Simulation summary

compound & method & remark & n-type Schottky barrier height [eV] & p-type Schottky barrier height [eV] \\
\hline
Fm-3m nickel(100) on an I4/mmm K2HgO2(001) substrate & r2SCAN+rVV10 with HSE06 band edges & this method failed a lab check: a barrier's change between two metals on one substrate & 2.54 & 0.743 \\